DFT results

| Compound | System | Theory | c lattice constant [Å] | ρ [g/cm^3] | Mean NN distance [Å] | Shortest Ta nearest-neighbour distance [Å] | Distance from tantalum to the furthest atom in its first coordination sphere [Å] | Average transverse strain [%] | measured |
|---|---|---|---|---|---|---|---|---|---|
| hexagonal tantalum disilicide | uniaxial strain ∥ [11-20]: +1% | DFT-r2SCAN | 6.546 | 9.031 | 2.567 | 2.603 | 2.854 | -0.147 | unstrained TaSi2 (CrSi2 type, P6222): a = 4.773, c = 6.552 Å; unstrained TaSi2 (P6222): density = 9.14 g/cm³ (given as specific gravity) |